With r²SCAN + harmonic transition-state theory, we obtain for an O vacancy near the GeO$_2$/Ge(001) interface (model 2) (1.5 Å into the Ge from interface 1, total charge 0, reaction: Ge-Ge + H2 → Ge-H + H-Ge) (remark: one path at one site in one model; the products have a lower arrangement; only H's modes are counted; no tunnelling; not checked against measurements) a ratio of reverse rate constants for H and D, k$_r$(H)/k$_r$(D), at 125 °C of 2.3 and a ratio of reverse rate constants for H and D, k$_r$(H)/k$_r$(D), at 400 °C of 1.8.